Calculated properties

Within DFT-PBEsol, the (131) surface of LiZr3TaN6 (space group C2) is found to have a specific surface energy of 1.28 J m-2. Within DFT (r2SCAN), the (100) surface of RhIrP (space group F-43m) is found to have a specific surface energy of 1.98 J m-2. a Rh5Al3Mn2Be2Se16(101) slab (space group P2/m, No. 10) was studied in DFT (r2SCAN) (remark: may be polar), where its specific surface energy equals 0.72 J m-2. Within DFT (r2SCAN), the (001) surface of Mo5Ru3Al2 (space group P4/mmm) is found to have a specific surface energy of 2.47 J m-2. a Sn3RhCo3Ge3Te6(10-11) slab (space group R3, No. 146) (no spin) was studied in DFT (r2SCAN) (remark: may be polar), where its specific surface energy equals 0.71 J m-2. a Sn4NaAs3(01-18) slab (space group R-3m, No. 166) was studied in DFT (r2SCAN), where its specific surface energy equals 0.37 J m-2. a BiSnLa(131) slab (space group Cmcm, No. 63) was studied in DFT (r2SCAN), where its specific surface energy equals 0.73 J m-2. Within DFT (r2SCAN), a W3N(20-25) slab (space group R-3c, No. 167) is found to have a specific surface energy of 2.83 J m-2. a Cd2Cs4GeSiTe8(014) slab (space group Pca21, No. 29) was studied in r2SCAN+rVV10 (remark: perhaps lowered by a distortion), where its specific surface energy equals 0.36 J m-2. Within DFT (r2SCAN), a Pt2OS(101) slab (space group P-4m2, No. 115) is found to have a specific surface energy of 1.17 J m-2. Within DFT (r2SCAN), an InTi3N(001) slab (space group Cmcm, No. 63) is found to have a specific surface energy of 1.87 J m-2. Within DFT (r2SCAN), a Sc6O5N(110) slab (space group P4/mmm, No. 123) is found to have a specific surface energy of 1.18 J m-2. Within DFT (r2SCAN), a KNa4C2N7(11-1) slab (space group C2/m, No. 12) (remark: may be polar) is found to have a specific surface energy of 0.66 J m-2. Within DFT-PBEsol, a GaIn(100) slab (space group P4/mmm, No. 123) is found to have a specific surface energy of 0.53 J m-2. a Hf3ON(101) slab (space group Fddd, No. 70) was studied in DFT-PBEsol, where its specific surface energy equals 1.71 J m-2. Within DFT (r2SCAN), a Ga2CuLi4(20-25) slab (space group R-3m, No. 166) is found to have a specific surface energy of 0.81 J m-2. a BiSbO2S(100) slab (space group Cmc21, No. 36) was studied in DFT (r2SCAN), where its specific surface energy equals 0.28 J m-2. a Hf2Te3(2-1-13) slab (space group R-3, No. 148) was studied in r2SCAN+rVV10, where its specific surface energy equals 0.69 J m-2. The (100) surface of RbKBi2O6 (space group Fm-3m) was studied in DFT (r2SCAN), where its specific surface energy equals 0.71 J m-2. an AlLiSiTe4(10-1) slab (space group Pm, No. 6) was studied in DFT (r2SCAN) (remark: may be polar), where its specific surface energy equals 0.30 J m-2. Within r2SCAN+rVV10, the (20-21) surface of Rh3InBi2 (space group P6/mmm) is found to have a specific surface energy of 1.08 J m-2. a Co2WTiNaAs3(11-20) slab (space group P3m1, No. 156) (no spin) was studied in DFT (r2SCAN), where its specific surface energy equals 1.58 J m-2. Within DFT (r2SCAN), the (103) surface of FePd (space group P4/nmm) is found to have a specific surface energy of 1.80 J m-2. an In6BeAs4Se4(100) slab (space group F-43m, No. 216) was studied in r2SCAN+rVV10, where its specific surface energy equals 0.86 J m-2.